Computed values

Calculations on Bi4O4Se3 in #38 with HSE06 + SOC yield an intrinsic electrical conductivity in the a direction divided by the relaxation time at 300 K of 2.3e-06 ×10¹⁸ per Ω m s and an intrinsic b-axis conductivity normalised by the relaxation time τ at 300 K of 4.7e-06 ×10¹⁸ per Ω m s.
Calculations on G-La2Si2O7 in P21/c with GW (G₀W₀@r2SCAN) yield a calculated direct band gap of 7.81 eV, a calculated Eg^SOC of 7.80 eV and a calculated min. direct gap (incl. SOC) of 7.80 eV.